DFT results

Calculations on the removal of one surface atom as H2O(g) on rearranged form of amorphous SiO2 with F, after adsorbing 4.1 HF per nm² (1.45 nm² cell) with r²SCAN+rVV10 (remark: not checked against measurements; a rebuilt layer, which a real surface needn't reach; an upper bound; one patch of a glass that a learned potential made) yield an energy of removal at the most favourable site found, using surface ligands where any are needed of 0.82 eV.